sodium hexafluorostannate (P-31m, no. 162)
functional: PBEsol
bulk elastic modulus: 42 GPa

Nb6RuAlC4 (P-6m2, no. 187)
functional: PET-MAD-S 1.6 (machine-learned potential)
bulk elastic modulus: 211 GPa